| formula | symmetry | case | functional | lowest optical phonon at the zone centre (negative if imaginary) [cm⁻¹] |
|---|---|---|---|---|
| Cu2Sc3Zr | #123 | (001) biaxial strain, ε = +1.2% | r2SCAN meta-GGA | 93.19 |